DFT results

orthorhombic KCuNpS3 (Cmcm) / r2SCAN meta-GGA / calculated energy gap 0.93 eV
cubic Ca6Mg23 (Fm-3m) / BEEF-vdW / calculated energy gap 0.00 eV
tetragonal MnTaN (P4/nmm) / r2SCAN meta-GGA / V/N 11.6 A^3/atom
Gd8Ti4O19 (P-1) / HSE06 hybrid DFT / calculated band gap including spin-orbit coupling 2.02 eV
orthorhombic LiAlAs4 (F222) / HSE06 hybrid DFT / calculated minimum vertical gap between the valence and conduction bands 1.93 eV
LaSc7Au8Ge8 (P3m1), (0001) surface / r2SCAN meta-GGA / surface energy γ 1.22 J m⁻²
cubic HfFeSn (F-43m) / r2SCAN meta-GGA / V/N 20.0 A^3/atom
YCuSe2 (Pnma) / DD-r²SCANH with spin-orbit coupling / smallest vertical gap relative to the band gap Eg, both from DD-r2SCANH 0.06 eV
HgF2 (P63mc) / HSE06 hybrid DFT / calculated minimum vertical gap between the valence and conduction bands 2.55 eV / calculated band gap including spin-orbit coupling 2.24 eV
orthorhombic BaHgS2 (Pmc21), neutral vacant Hg site, Hg-rich growth conditions / r²SCAN+rVV10 / E_form 2.02 eV
Mn3SnN antiperovskite, H interstitial defect / r2SCAN meta-GGA / interstitial hydrogen binding energy -0.76 eV / lattice volume expansion due to a single hydrogen interstitial 3.8 Å3 / change in total magnetic moment of the cell on adding one H atom 0.00 μ_B
orthorhombic nickel monogermanide (Pnma) / GGA-PBEsol / rigidity modulus 69 GPa / Young modulus 180 GPa